{"formula": "Mg2Ca6N", "sg": "Fm-3m", "xc": "r2SCAN", "density of states N(E) averaged over approximately E_F ± 0.2 eV [states/eV per atom]": 0.796}
{"formula": "Ba5Ta4O15", "sg": "P-3m1", "xc": "SOGGA", "calculated largest energy gap near the Fermi level [eV]": 3.123, "calculated energy gap between occupied and unoccupied states [eV]": 3.123, "measured": "band gap = 4.06 eV (undoped)"}
{"formula": "Ba5SrTi4O14", "sg": "Amm2", "xc": "SevenNet-0 (machine-learned potential)", "formation energy [eV per atom]": -3.07}
{"formula": "dizirconium silicide", "sg": "I4/mmm", "case": "(100) surface plane, 9.7 Å thick layer", "xc": "r2SCAN", "density of states N(E) averaged over approximately E_F ± 0.2 eV [states/eV per atom]": 0.969}